Relaxed structures from a DFT study of one added water molecule (whole or as two hydroxyls) in amorphous Ga-Zn oxide (Ga:Zn = 5:1)

They can include metastable forms and reference structures, such as a clean host or a free molecule. Learned potentials proposed many of the starting structures, and made any amorphous part.

A periodic cell (Ga60H2O103Zn12), relaxed in r2SCAN:
177
Lattice="12.8936 0 0 0 12.8936 0 0 0 12.8936" pbc="T T T"
O 9.322 1.066 0.182
Ga 7.475 1.21 0.202
O 11.892 2.461 0.183
O 2.046 2.82 0.151
O 0.522 4.938 0.242
O 3.767 11.733 0.176
O 3.541 5.539 0.303
O 1.082 0.018 0.476
Ga 5.338 5.18 0.547
O 0.172 7.541 0.483
Zn 7.26 7.633 0.452
O 3.389 8.769 0.696
Ga 12.273 9.357 0.656
Zn 10.115 12.275 0.796
O 11.574 11.075 0.971
Ga 2.245 4.432 1.082
O 7.944 9.391 1.244
O 10.656 8.375 1.316
O 8.595 4.005 1.362
O 11.084 5.806 1.358
Ga 4.942 12.461 1.368
Zn 2.24 1.355 1.468
O 6.002 6.666 1.459
O 5.676 3.768 1.619
O 0.841 10.104 1.633
Ga 0.19 11.895 1.808
Ga 12.826 6.325 1.882
O 7.249 1.394 2.026
Ga 12.067 2.152 1.977
H 4.463 3.483 2.071
Ga 2.46 9.395 2.108
O 11.558 0.397 2.269
Ga 7.264 3.212 2.343
O 3.406 3.445 2.317
Ga 9.983 4.699 2.319
O 3.855 0.662 2.379
O 1.418 5.369 2.508
O 6.15 11.692 2.474
O 9.129 11.949 2.494
O 0.855 2.173 2.765
Ga 8.458 10.25 2.82
O 11.146 3.416 2.952
Ga 10.416 7.601 3.032
Ga 5.769 6.822 3.225
O 3.49 10.477 3.169
Ga 7.557 0.013 3.337
H 3.369 3.353 3.282
O 2.001 8.041 3.267
O 9.465 6.036 3.524
O 12.21 7.308 3.485
Zn 5.341 10.228 3.467
O 1.054 12.337 3.514
Ga 2.511 6.328 3.603
Ga 10.565 0.006 3.785
O 4.236 5.893 3.839
O 9.449 9.02 3.824
O 6.061 8.519 3.863
Ga 4.434 0.64 4.107
O 7.462 3.555 4.114
O 9.094 1.04 4.205
Ga 0.766 1.078 4.277
O 7.67 11.142 4.37
O 6.253 0.746 4.52
Zn 2.291 11.052 4.575
O 4.357 2.435 4.678
Zn 11.836 3.265 4.741
O 6.567 6.144 4.739
Ga 0.629 8.063 4.658
O 0.644 9.919 4.824
O 11.922 1.265 4.967
Zn 8.328 5.251 4.981
O 1.551 6.457 5.142
O 10.863 11.647 5.057
Ga 6.264 2.568 5.171
O 3.638 12.398 5.321
Ga 9.224 2.169 5.644
Ga 4.825 5.461 5.625
O 1.733 1.862 5.733
O 10.147 3.768 5.731
Ga 6.445 7.966 5.67
Ga 9.304 9.201 5.671
Ga 12.099 10.512 5.753
O 12.721 4.263 6.136
Ga 7.215 11.297 6.125
O 3.095 4.569 6.204
O 8.214 7.827 6.243
O 11.029 9.036 6.216
O 6.039 9.827 6.202
Ga 3.443 2.771 6.253
O 5.578 3.943 6.388
O 7.587 2.393 6.473
Ga 1.377 5.243 6.464
O 5.027 7.046 6.585
O 3.072 9.777 6.555
Zn 11.297 0.151 6.717
O 0.451 8.034 6.683
O 8.769 10.548 6.853
O 8.181 5.209 6.961
O 9.71 1.119 7.119
Ga 11.14 4.64 7.066
Ga 3.731 12.705 7.141
O 10.674 6.43 7.197
O 12.366 11.45 7.318
O 6.905 12.684 7.276
Ga 4.671 9.826 7.436
Ga 1.168 1.473 7.454
Ga 11.734 7.91 7.537
Ga 1.927 8.741 7.491
O 4.025 1.597 7.553
Ga 6.899 4.156 7.733
Ga 8.872 6.682 7.828
O 1.973 12.701 7.768
Ga 8.063 1.21 7.948
O 12.366 1.246 8.078
O 0.978 5.461 8.227
O 2.822 7.349 8.24
O 4.682 11.526 8.172
Ga 4.671 6.915 8.473
O 1.817 2.788 8.571
Ga 8.675 9.999 8.601
Ga 0.799 11.537 8.575
O 5.324 8.634 8.724
O 5.972 5.473 8.793
O 7.328 2.756 8.906
O 11.459 4.219 8.862
O 8.915 8.235 8.883
O 1.396 9.841 8.934
Ga 6.343 12.124 9.016
Ga 0.441 3.905 9.244
O 11.957 8.345 9.253
O 7.117 10.495 9.406
O 8.109 0.183 9.551
Zn 3.392 1.914 9.552
O 8.977 5.798 9.582
Ga 2.056 6.239 9.569
O 10.072 10.762 9.636
Ga 12.287 0.983 9.892
O 5.546 0.581 10.001
O 3.829 6.026 10.085
O 0.42 12.37 10.23
O 4.757 3.108 10.325
Ga 10.469 5.001 10.256
Ga 6.38 2.189 10.38
Ga 5.192 4.864 10.383
Ga 5.841 9.342 10.404
Ga 10.997 9.309 10.423
Ga 9.417 12.288 10.536
O 12.848 2.586 10.591
O 10.68 0.766 10.741
O 1.066 4.956 10.68
Zn 8.479 7.325 10.684
Ga 1.061 9.261 10.68
O 3.022 0.512 10.958
O 1.548 7.481 10.97
O 5.083 10.917 11.031
O 4.427 8.491 11.297
O 9.829 3.756 11.437
O 11.358 6.254 11.4
O 2.118 10.514 11.508
Ga 4.659 12.654 11.475
O 7.213 8.677 11.558
O 12.396 9.591 11.61
O 9.837 8.627 11.685
Ga 1.709 12.323 11.733
O 6.239 5.244 11.849
O 7.296 2.585 11.9
Ga 0.28 6.319 11.864
Ga 10.362 2.138 12.039
O 8.912 11.518 12.134
Ga 0.482 3.271 12.214
Ga 3.79 10.015 12.228
Zn 8.135 4.443 12.305
Zn 3.415 7.237 12.275
Ga 8.518 9.787 12.407
O 8.649 6.43 12.605
O 5.894 0.306 12.807
Ga 10.392 7.013 12.889

A periodic cell (Ga60H2O103Zn12), relaxed in HSE06:
177
Lattice="12.8936 0 0 0 12.8936 0 0 0 12.8936" pbc="T T T"
O 9.312 1.058 0.161
Ga 7.473 1.222 0.199
O 11.883 2.444 0.193
O 2.04 2.819 0.162
O 0.527 4.928 0.222
O 3.79 11.729 0.173
O 3.547 5.538 0.296
O 1.092 0.002 0.473
Ga 5.342 5.188 0.549
O 0.162 7.537 0.472
Zn 7.261 7.639 0.455
O 3.363 8.778 0.693
Ga 12.266 9.359 0.65
Zn 10.104 12.271 0.803
O 11.575 11.078 0.965
Ga 2.246 4.44 1.068
O 10.664 8.366 1.313
O 7.961 9.398 1.251
O 8.598 4.011 1.37
O 11.092 5.805 1.36
Ga 4.949 12.476 1.362
Zn 2.229 1.348 1.47
O 5.995 6.677 1.464
O 5.684 3.784 1.622
O 0.826 10.097 1.637
Ga 0.186 11.891 1.799
Ga 12.822 6.345 1.882
O 7.26 1.404 2.021
Ga 12.053 2.146 1.988
H 4.457 3.502 2.073
Ga 2.442 9.389 2.109
O 11.55 0.394 2.278
Ga 7.265 3.22 2.343
O 3.416 3.471 2.32
Ga 9.988 4.704 2.319
O 3.856 0.664 2.376
O 1.419 5.389 2.481
O 6.144 11.702 2.472
O 9.124 11.95 2.506
O 0.844 2.167 2.766
Ga 8.459 10.255 2.832
O 11.143 3.419 2.951
Ga 10.416 7.605 3.029
Ga 5.746 6.836 3.226
O 3.476 10.463 3.165
Ga 7.552 0.019 3.337
H 3.383 3.347 3.278
O 1.993 8.042 3.276
Zn 5.328 10.232 3.45
O 9.474 6.041 3.52
O 12.208 7.321 3.48
O 1.042 12.343 3.504
Ga 2.493 6.328 3.606
Ga 10.558 0.007 3.792
O 9.449 9.02 3.826
O 4.219 5.918 3.852
O 6.04 8.524 3.872
Ga 4.433 0.648 4.103
O 7.456 3.56 4.111
O 9.091 1.039 4.212
Ga 0.756 1.077 4.274
O 7.653 11.146 4.367
O 6.247 0.762 4.504
Zn 2.278 11.067 4.554
O 4.353 2.437 4.673
Zn 11.825 3.265 4.746
O 6.55 6.151 4.73
Ga 0.624 8.069 4.661
O 0.639 9.921 4.839
O 11.92 1.267 4.963
Zn 8.31 5.268 4.976
O 1.521 6.446 5.131
O 10.873 11.655 5.06
Ga 6.263 2.575 5.167
O 3.632 12.409 5.312
Ga 9.216 2.169 5.65
Ga 4.821 5.463 5.625
O 1.721 1.854 5.735
O 10.151 3.755 5.749
Ga 6.439 7.963 5.672
Ga 9.31 9.166 5.676
Ga 12.092 10.512 5.761
O 12.718 4.266 6.135
Ga 7.23 11.275 6.129
Ga 3.43 2.765 6.237
O 3.09 4.561 6.19
O 8.212 7.804 6.228
O 11.037 9.025 6.21
O 6.053 9.812 6.226
O 5.579 3.947 6.38
O 7.579 2.384 6.468
Ga 1.376 5.235 6.457
O 5.033 7.036 6.595
O 3.081 9.78 6.589
Zn 11.296 0.155 6.72
O 0.46 8.038 6.687
O 8.774 10.514 6.849
O 8.176 5.205 6.962
O 9.708 1.125 7.119
Ga 11.147 4.635 7.07
Ga 3.721 12.701 7.131
O 10.677 6.422 7.201
O 12.36 11.448 7.323
O 6.932 12.667 7.272
Ga 1.175 1.466 7.461
O 3.997 1.594 7.54
Ga 11.741 7.9 7.53
Ga 1.928 8.748 7.506
Ga 4.682 9.828 7.452
Ga 6.893 4.155 7.729
Ga 8.876 6.665 7.833
O 1.968 12.691 7.764
Ga 8.066 1.206 7.945
O 12.377 1.234 8.085
O 1.003 5.452 8.219
O 4.696 11.54 8.153
O 2.825 7.36 8.251
Ga 4.674 6.917 8.478
O 1.806 2.776 8.586
Ga 8.67 9.986 8.602
Ga 0.79 11.541 8.577
O 5.314 8.636 8.745
O 5.97 5.466 8.793
O 7.325 2.749 8.893
O 11.475 4.225 8.864
O 8.872 8.221 8.874
O 1.366 9.84 8.942
Ga 6.351 12.127 9.007
O 11.927 8.332 9.245
Ga 0.452 3.915 9.251
O 7.114 10.497 9.398
O 8.123 0.18 9.546
Zn 3.395 1.924 9.556
O 8.995 5.795 9.584
Ga 2.063 6.246 9.568
O 10.064 10.749 9.635
Ga 12.296 0.994 9.898
O 5.566 0.577 10.004
O 3.837 6.028 10.076
O 0.435 12.385 10.23
O 4.769 3.112 10.316
Ga 10.477 4.991 10.258
Ga 6.385 2.191 10.372
Ga 5.195 4.867 10.384
Ga 5.851 9.347 10.415
Ga 11.004 9.311 10.422
Ga 9.424 12.284 10.531
O 12.85 2.597 10.604
O 10.69 0.759 10.739
O 1.073 4.981 10.665
Zn 8.493 7.327 10.686
Ga 1.072 9.266 10.691
O 3.038 0.512 10.964
O 1.551 7.488 10.973
O 5.077 10.917 11.018
O 4.465 8.493 11.338
O 9.837 3.746 11.434
O 11.36 6.241 11.404
O 2.131 10.519 11.504
Ga 4.672 12.651 11.472
O 7.229 8.69 11.562
O 12.402 9.595 11.605
O 9.85 8.625 11.684
Ga 1.723 12.326 11.727
O 7.295 2.585 11.891
O 6.235 5.238 11.852
Ga 0.281 6.314 11.856
Ga 10.361 2.128 12.034
O 8.936 11.503 12.126
Ga 0.47 3.253 12.237
Ga 3.798 10.018 12.231
Zn 8.142 4.441 12.308
Zn 3.404 7.249 12.283
Ga 8.536 9.781 12.413
O 8.655 6.437 12.607
O 5.901 0.31 12.805
Ga 10.399 7.005 12.888

A periodic cell (Ga60H2O103Zn12), relaxed in r2SCAN:
177
Lattice="12.8936 0 0 0 12.8936 0 0 0 12.8936" pbc="T T T"
O 5.972 0.196 0.022
O 11.946 2.615 0.135
O 9.382 1.136 0.206
O 3.733 11.751 0.179
Ga 7.52 1.202 0.255
Zn 7.349 7.63 0.412
O 12.848 7.565 0.372
O 0.801 5.099 0.458
Ga 5.508 5.171 0.491
O 1.08 12.873 0.465
O 3.413 8.753 0.612
Ga 12.188 9.376 0.637
Ga 2.527 4.431 0.721
Zn 10.119 12.315 0.885
O 11.572 11.097 1.059
O 7.863 9.412 1.167
O 8.549 4.083 1.337
O 11.168 5.799 1.349
O 10.589 8.394 1.3
Zn 2.261 1.336 1.354
O 5.988 6.74 1.367
Ga 4.857 12.479 1.407
O 0.817 9.973 1.651
O 5.568 3.919 1.768
Ga 0.259 11.82 1.817
Ga 12.075 2.186 1.911
Ga 0.05 6.372 1.929
Ga 2.316 8.963 2.04
O 7.247 1.498 2.08
O 11.577 0.438 2.27
O 3.849 0.83 2.346
Ga 7.192 3.346 2.34
Ga 10.007 4.715 2.256
O 8.751 11.959 2.269
O 1.789 7.174 2.387
H 3.997 4.107 2.51
O 3.021 4.29 2.496
O 0.921 2.227 2.611
Ga 8.393 10.205 2.761
O 11.082 3.367 2.91
H 0.859 4.072 2.865
O 5.545 11.788 2.949
Ga 10.409 7.618 3.018
Ga 5.736 6.892 3.143
O 0.637 4.942 3.258
Ga 7.928 0.297 3.359
O 3.204 9.758 3.422
Ga 2.421 5.86 3.54
O 9.496 6.029 3.486
O 12.181 7.361 3.526
O 1.085 12.347 3.522
O 9.528 9.064 3.726
O 6.162 8.572 3.769
Zn 5.034 10.117 3.807
O 4.211 6.149 3.901
Ga 4.729 0.387 4.001
Ga 11.038 0.376 4.026
O 7.552 3.523 4.114
Ga 1.001 1.189 4.175
O 9.375 1.153 4.256
O 7.965 10.838 4.495
Zn 12.025 3.621 4.596
O 6.608 6.174 4.627
Zn 2.259 10.961 4.58
O 6.643 0.495 4.702
O 4.666 2.172 4.703
Ga 0.445 7.948 4.832
O 0.596 9.802 4.81
O 12.202 1.566 4.889
Zn 8.347 5.283 4.916
O 1.747 6.653 5.119
Ga 6.422 2.523 5.215
O 11.031 11.863 5.157
O 3.727 12.304 5.243
Ga 4.912 5.53 5.543
Ga 9.14 9.55 5.529
Ga 6.49 8.035 5.564
O 1.903 1.9 5.665
Ga 9.409 2.276 5.742
O 10.301 3.865 5.736
Ga 12.11 10.521 5.748
O 3.143 4.575 6.016
O 5.893 10.063 5.974
Ga 7.132 11.586 5.984
Ga 3.618 2.78 6.127
O 12.831 4.502 6.129
O 8.197 8.055 6.214
O 10.888 9.185 6.189
O 5.609 3.97 6.343
O 7.737 2.511 6.507
Ga 1.523 5.394 6.482
O 5.129 7.106 6.532
O 3.006 9.83 6.532
O 0.353 7.967 6.765
O 8.156 5.332 6.887
O 8.677 10.819 6.892
Ga 3.749 12.743 7.045
Zn 11.163 12.817 7.027
Ga 11.245 4.792 7.052
O 9.747 1.146 7.198
O 10.662 6.541 7.17
Ga 4.653 9.918 7.345
O 6.842 12.852 7.329
Ga 1.197 1.491 7.351
O 12.362 11.3 7.416
O 4.04 1.618 7.52
Ga 1.901 8.744 7.453
Ga 11.573 8.103 7.555
O 1.964 12.684 7.605
Ga 6.926 4.243 7.707
Ga 8.855 6.808 7.742
O 12.407 1.17 8.018
Ga 8.069 1.29 7.995
O 2.859 7.339 8.107
O 4.652 11.585 8.159
O 1.154 5.4 8.299
Ga 4.739 6.996 8.396
Ga 0.891 11.529 8.548
O 1.81 2.728 8.569
O 5.35 8.737 8.624
Ga 8.645 10.105 8.552
O 11.536 4.294 8.826
O 5.997 5.543 8.76
O 8.954 8.342 8.824
O 7.315 2.846 8.915
O 1.466 9.825 8.928
Ga 6.304 12.2 9.012
Ga 0.483 3.878 9.252
O 11.945 8.476 9.26
O 7.113 10.594 9.424
Zn 3.437 1.909 9.522
O 9.019 5.877 9.504
Ga 2.138 6.325 9.54
O 8.1 0.295 9.607
O 10.055 10.868 9.598
Ga 12.332 0.956 9.846
O 3.886 6.109 10.029
O 5.542 0.638 10.054
Ga 10.477 5.03 10.197
O 0.491 12.368 10.186
O 4.762 3.167 10.309
Ga 5.858 9.41 10.346
Ga 6.393 2.248 10.401
Ga 5.224 4.918 10.354
Ga 10.977 9.449 10.421
O 12.838 2.55 10.558
Zn 8.55 7.382 10.642
Ga 9.402 12.35 10.552
O 10.734 0.764 10.737
Ga 1.011 9.271 10.658
O 1.016 4.832 10.835
O 1.491 7.465 10.894
O 3.051 0.525 10.976
O 5.094 10.96 11.053
O 4.406 8.562 11.161
O 9.815 3.732 11.325
O 11.394 6.192 11.38
O 7.225 8.695 11.479
O 2.106 10.503 11.49
Ga 4.694 12.686 11.526
O 12.383 9.727 11.602
O 9.851 8.689 11.657
Ga 1.735 12.314 11.711
O 6.369 5.24 11.77
Ga 0.3 6.325 11.884
Ga 10.422 2.162 11.992
O 7.253 2.575 11.967
Ga 0.551 3.349 12.125
O 8.95 11.558 12.146
Zn 3.606 7.266 12.226
Ga 3.782 10.04 12.188
Zn 8.207 4.455 12.257
Ga 8.498 9.828 12.359
O 8.734 6.453 12.559
O 3.768 5.472 12.812
O 2.142 2.794 12.89
Ga 10.491 7.01 12.89

A periodic cell (Ga60H2O103Zn12), relaxed in HSE06:
177
Lattice="12.8936 0 0 0 12.8936 0 0 0 12.8936" pbc="T T T"
Ga 10.494 7.015 0
O 11.955 2.61 0.136
O 9.386 1.138 0.172
Ga 7.53 1.235 0.209
O 3.761 11.769 0.167
O 12.846 7.57 0.373
Zn 7.352 7.652 0.44
O 0.798 5.104 0.451
Ga 5.501 5.2 0.501
O 1.098 12.866 0.457
O 3.394 8.786 0.634
Ga 12.173 9.384 0.635
Ga 2.521 4.441 0.718
Zn 10.099 12.325 0.892
O 11.566 11.116 1.033
O 7.887 9.437 1.197
O 8.551 4.116 1.331
O 10.599 8.398 1.301
Zn 2.254 1.348 1.352
O 11.167 5.818 1.36
O 5.987 6.758 1.393
Ga 4.877 12.534 1.376
O 0.781 9.98 1.656
O 5.567 3.941 1.763
Ga 0.245 11.835 1.799
Ga 12.07 2.195 1.915
Ga 0.05 6.377 1.928
O 7.28 1.543 2.018
Ga 2.265 8.961 2.031
O 11.573 0.449 2.267
O 3.865 0.856 2.326
Ga 7.193 3.377 2.322
Ga 10.005 4.731 2.26
O 8.765 11.982 2.326
O 1.787 7.169 2.376
H 3.99 4.113 2.504
O 3.02 4.305 2.487
O 0.914 2.232 2.612
Ga 8.412 10.23 2.795
O 11.083 3.384 2.899
H 0.858 4.079 2.864
O 5.549 11.798 2.898
Ga 10.425 7.622 3.015
O 0.641 4.949 3.246
Ga 5.715 6.894 3.169
Ga 7.916 0.37 3.333
O 3.159 9.753 3.403
Ga 2.412 5.865 3.541
O 9.502 6.045 3.486
O 12.194 7.376 3.527
Zn 5.002 10.091 3.549
O 1.076 12.36 3.501
O 9.551 9.07 3.723
O 6.101 8.578 3.798
O 4.198 6.138 3.918
Ga 4.727 0.427 3.986
Ga 11.021 0.377 4.016
O 7.538 3.565 4.094
Ga 0.984 1.192 4.17
O 9.372 1.173 4.244
O 7.95 10.785 4.54
O 6.585 0.646 4.575
Zn 12.008 3.613 4.606
O 6.586 6.2 4.646
Zn 2.258 10.985 4.557
O 4.608 2.22 4.693
Ga 0.445 7.955 4.846
O 0.61 9.805 4.843
O 12.187 1.567 4.868
Zn 8.322 5.323 4.915
O 1.734 6.649 5.116
Ga 6.392 2.552 5.167
O 11.053 11.872 5.152
O 3.731 12.317 5.217
Ga 9.172 9.466 5.536
Ga 4.897 5.535 5.563
Ga 6.467 8.06 5.604
O 1.872 1.891 5.671
Ga 9.386 2.291 5.729
O 10.307 3.854 5.748
Ga 12.109 10.523 5.756
O 3.133 4.576 6.047
Ga 3.582 2.778 6.119
O 12.823 4.518 6.128
O 5.976 9.942 6.144
Ga 7.19 11.401 6.094
O 8.21 7.995 6.193
O 10.93 9.143 6.163
O 5.609 3.98 6.334
O 7.708 2.487 6.47
Ga 1.515 5.397 6.488
O 5.125 7.09 6.566
O 3.025 9.821 6.58
O 0.371 7.951 6.776
O 8.162 5.306 6.898
O 8.763 10.731 6.924
Ga 3.743 12.727 7.023
Zn 11.171 12.833 7.008
Ga 11.245 4.782 7.058
O 9.746 1.158 7.173
O 10.661 6.527 7.192
O 6.879 12.787 7.272
Ga 1.207 1.47 7.362
Ga 4.65 9.89 7.415
O 12.349 11.295 7.423
O 4.005 1.605 7.503
Ga 1.907 8.736 7.474
Ga 11.59 8.077 7.551
O 1.96 12.66 7.596
Ga 6.914 4.228 7.694
Ga 8.854 6.773 7.761
Ga 8.067 1.27 7.949
O 12.417 1.152 8.024
O 2.853 7.334 8.134
O 4.668 11.594 8.14
O 1.165 5.388 8.307
Ga 4.733 6.972 8.42
Ga 0.879 11.523 8.548
O 1.794 2.711 8.582
Ga 8.656 10.065 8.596
O 5.314 8.707 8.697
O 11.543 4.291 8.83
O 5.994 5.517 8.77
O 8.892 8.299 8.844
O 7.312 2.815 8.874
O 1.435 9.817 8.938
Ga 6.321 12.191 8.986
Ga 0.483 3.875 9.256
O 11.909 8.457 9.255
O 7.102 10.577 9.4
Zn 3.437 1.916 9.512
O 9.027 5.857 9.523
O 8.115 0.26 9.554
Ga 2.137 6.313 9.554
O 10.049 10.844 9.63
Ga 12.34 0.955 9.848
O 5.569 0.627 10.03
O 3.885 6.092 10.035
Ga 10.49 5.025 10.201
O 0.507 12.376 10.185
O 4.773 3.161 10.297
Ga 6.397 2.245 10.364
Ga 5.227 4.912 10.367
Ga 5.871 9.405 10.378
Ga 10.996 9.441 10.436
Ga 9.402 12.349 10.549
O 12.832 2.548 10.564
O 10.735 0.761 10.722
Zn 8.558 7.376 10.663
Ga 1.037 9.272 10.678
O 1.004 4.832 10.837
O 1.492 7.461 10.902
O 3.069 0.526 10.966
O 5.094 10.96 11.043
O 4.448 8.562 11.238
O 9.838 3.735 11.335
O 11.392 6.194 11.388
O 7.245 8.718 11.508
O 2.128 10.51 11.489
Ga 4.711 12.686 11.499
O 12.403 9.72 11.601
O 9.867 8.699 11.673
Ga 1.756 12.32 11.703
O 6.361 5.241 11.785
O 7.274 2.586 11.911
Ga 0.293 6.329 11.889
Ga 10.443 2.16 11.979
Ga 0.55 3.354 12.125
O 8.94 11.565 12.143
Zn 8.216 4.466 12.248
Ga 3.797 10.055 12.203
Zn 3.588 7.288 12.273
Ga 8.518 9.834 12.382
O 8.734 6.474 12.57
O 3.762 5.489 12.825
O 5.982 0.231 12.88
O 2.139 2.808 12.888
